First-principles data

Crystal	Case	Functional	Combined contribution of all carbon atoms to the net spin magnetisation [electrons]	Combined contribution of all chromium atoms to the net spin magnetisation [electrons]	Combined contribution of all silicon atoms to the net spin magnetisation [electrons]
4H-carborundum	$\mathrm{Cr_{Si}}$ center, 4H polytype, charge -2, spin 2, on the quasi-cubic site of Si, about C3v symmetry	PBEsol on HSE06 geometries	0.39	3.01	0.60